{"formula": "Sc2Pt8P", "sg": "P4/mmm", "case": "pressurized to 3 GPa", "xc": "r2SCAN meta-GGA", "a [angstrom]": 3.942, "lattice parameter c [angstrom]": 10.95, "ρ_calc [g/cm^3]": 16.41, "mean nearest-neighbour (NN) spacing [angstrom]": 2.630, "shortest bond length from Sc to its first coordination sphere [angstrom]": 2.788, "longest Sc bond length in the first coordination shell [angstrom]": 2.832}
{"formula": "Ni3Sn-type Ni3In", "case": "pressurized to 12 GPa", "xc": "r2SCAN meta-GGA", "a [angstrom]": 5.173, "lattice parameter c [angstrom]": 4.113, "ρ_calc [g/cm^3]": 10.13, "mean nearest-neighbour (NN) spacing [angstrom]": 2.478, "shortest bond length from Ni to its first coordination sphere [angstrom]": 2.442, "longest Ni bond length in the first coordination shell [angstrom]": 2.732, "lab value": "Ni3In (Ni3Sn type, P63/mmc) at ambient pressure: a = 5.32 Å"}